Computed values

isolated P⁰–Hf⁰ atom pair, lowest electronic state found, classical scattering by the repulsive part of the potential, by centre-of-mass energy by scalar-relativistic MP2 (remark: not checked against measurements; less sure, as one determinant describes the pair poorly) => σ<sub>m</sub> at 100 eV 3.96 Å², σ<sub>m</sub> at 300 eV 2.44 Å², σ<sub>m</sub> at 1000 eV 1.27 Å²
isolated Ag⁰–Hf⁰ atom pair, lowest electronic state found, classical scattering by the repulsive part of the potential, by centre-of-mass energy by scalar-relativistic r2SCAN (remark: not checked against measurements) => σ<sub>m</sub> at 100 eV 5.02 Å², σ<sub>m</sub> at 300 eV 3.30 Å², σ<sub>m</sub> at 1000 eV 1.95 Å², σ<sub>m</sub> at 3000 eV 1.11 Å²
isolated He⁰–Ni⁰ atom pair, lowest electronic state found, classical scattering by the repulsive part of the potential, by centre-of-mass energy by scalar-relativistic Hartree-Fock (remark: not checked against measurements) => σ<sub>m</sub> at 100 eV 1.15 Å², σ<sub>m</sub> at 300 eV 0.549 Å², σ<sub>m</sub> at 1000 eV 0.222 Å², σ<sub>m</sub> at 3000 eV 0.0793 Å²
isolated F⁰–Cl⁰ atom pair, lowest electronic state found, classical scattering by the repulsive part of the potential, by centre-of-mass energy by scalar-relativistic PBE0 (remark: not checked against measurements) => σ<sub>m</sub> at 100 eV 2.07 Å², σ<sub>m</sub> at 300 eV 1.24 Å², σ<sub>m</sub> at 1000 eV 0.551 Å², σ<sub>m</sub> at 3000 eV 0.219 Å²
isolated Si⁰–Cu⁰ atom pair, lowest electronic state found, classical scattering by the repulsive part of the potential, by centre-of-mass energy by scalar-relativistic MP2 (remark: not checked against measurements) => σ<sub>m</sub> at 100 eV 2.85 Å², σ<sub>m</sub> at 300 eV 1.75 Å², σ<sub>m</sub> at 1000 eV 0.880 Å², σ<sub>m</sub> at 3000 eV 0.409 Å²
isolated Kr⁰–Rh⁰ atom pair, lowest electronic state found, classical scattering by the repulsive part of the potential, by centre-of-mass energy by scalar-relativistic r2SCAN (remark: not checked against measurements) => σ<sub>m</sub> at 100 eV 4.63 Å², σ<sub>m</sub> at 300 eV 2.99 Å², σ<sub>m</sub> at 1000 eV 1.67 Å², σ<sub>m</sub> at 3000 eV 0.868 Å²
isolated C⁰–Tl⁰ atom pair, lowest electronic state found, classical scattering by the repulsive part of the potential, by centre-of-mass energy by scalar-relativistic CCSD(T) (remark: not checked against measurements) => σ<sub>m</sub> at 100 eV 2.94 Å², σ<sub>m</sub> at 300 eV 1.74 Å², σ<sub>m</sub> at 1000 eV 0.871 Å², σ<sub>m</sub> at 3000 eV 0.403 Å²
an isolated pair of neutral Na and Sr atoms, lowest electronic state found, classical scattering by the repulsive part of the potential, by centre-of-mass energy by scalar-relativistic LDA (remark: not checked against measurements) => σ<sub>m</sub> at 100 eV 3.44 Å², σ<sub>m</sub> at 300 eV 1.89 Å², σ<sub>m</sub> at 1000 eV 0.930 Å², σ<sub>m</sub> at 3000 eV 0.421 Å²
isolated O⁰–P⁰ atom pair, lowest electronic state found, classical scattering by the repulsive part of the potential, by centre-of-mass energy by scalar-relativistic Hartree-Fock (remark: not checked against measurements) => σ<sub>m</sub> at 100 eV 2.04 Å², σ<sub>m</sub> at 300 eV 1.14 Å², σ<sub>m</sub> at 1000 eV 0.465 Å², σ<sub>m</sub> at 3000 eV 0.184 Å²
isolated Zn⁰–Lu⁰ atom pair, lowest electronic state found, classical scattering by the repulsive part of the potential, by centre-of-mass energy by scalar-relativistic ωB97M-V (remark: not checked against measurements) => σ<sub>m</sub> at 100 eV 4.34 Å², σ<sub>m</sub> at 300 eV 2.75 Å², σ<sub>m</sub> at 1000 eV 1.58 Å², σ<sub>m</sub> at 3000 eV 0.890 Å²
isolated S⁰–Ca⁰ atom pair, lowest electronic state found, classical scattering by the repulsive part of the potential, by centre-of-mass energy by scalar-relativistic r2SCAN (remark: not checked against measurements) => σ<sub>m</sub> at 100 eV 3.37 Å², σ<sub>m</sub> at 300 eV 1.96 Å², σ<sub>m</sub> at 1000 eV 0.865 Å², σ<sub>m</sub> at 3000 eV 0.376 Å²
isolated As⁰–Ta⁰ atom pair, lowest electronic state found, classical scattering by the repulsive part of the potential, by centre-of-mass energy by scalar-relativistic MP2 (remark: not checked against measurements) => σ<sub>m</sub> at 100 eV 4.66 Å²
isolated V⁰–Sr⁰ atom pair, lowest electronic state found, classical scattering by the repulsive part of the potential, by centre-of-mass energy by scalar-relativistic ωB97M-V (remark: not checked against measurements) => σ<sub>m</sub> at 100 eV 4.03 Å², σ<sub>m</sub> at 300 eV 2.47 Å², σ<sub>m</sub> at 1000 eV 1.30 Å², σ<sub>m</sub> at 3000 eV 0.639 Å²
isolated Na⁰–Cs⁰ atom pair, lowest electronic state found, classical scattering by the repulsive part of the potential, by centre-of-mass energy by scalar-relativistic MP2 (remark: not checked against measurements) => σ<sub>m</sub> at 100 eV 3.97 Å², σ<sub>m</sub> at 300 eV 2.27 Å², σ<sub>m</sub> at 1000 eV 1.14 Å²
pair of neutral O atoms in vacuum, lowest electronic state found, classical scattering by the repulsive part of the potential, by centre-of-mass energy by scalar-relativistic r2SCAN (remark: not checked against measurements; the basis may hold a barely bound electron too tightly) => σ<sub>m</sub> at 100 eV 1.21 Å², σ<sub>m</sub> at 300 eV 0.696 Å², σ<sub>m</sub> at 1000 eV 0.295 Å², σ<sub>m</sub> at 3000 eV 0.101 Å²
an isolated pair of neutral Kr and Rb atoms, lowest electronic state found, classical scattering by the repulsive part of the potential, by centre-of-mass energy by scalar-relativistic LDA (remark: not checked against measurements) => σ<sub>m</sub> at 100 eV 5.20 Å², σ<sub>m</sub> at 300 eV 2.99 Å², σ<sub>m</sub> at 1000 eV 1.52 Å², σ<sub>m</sub> at 3000 eV 0.799 Å²